Calculated properties

* AlNi in Pm$\bar{3}$m, nickel self-interstitial (Ni$_{\mathrm{i}}$), Ni-Ni dumbbell on Ni's site, oriented about ⟨101⟩: r2SCAN + dilute-defect thermodynamics (remark: not checked against measurements) effective (Arrhenius) formation energy at 300 °C (stoichiometric crystal) 4.05 eV, effective (Arrhenius) formation energy at 300 °C (0.2 at.% excess Al) 4.73 eV, effective (Arrhenius) formation energy at 300 °C (0.2 at.% excess Ni) 3.70 eV
* AlHf in Cmcm, vacant hafnium site (Vac$_{\mathrm{Hf}}$): PBEsol + dilute-defect thermodynamics (remark: the same calculation in r2SCAN missed its lab check on diffusion in compounds) effective (Arrhenius) formation energy at 300 °C (stoichiometric crystal) 2.94 eV, effective (Arrhenius) formation energy at 300 °C (0.2 at.% excess Al) 2.35 eV, effective (Arrhenius) formation energy at 300 °C (0.2 at.% excess Hf) 3.53 eV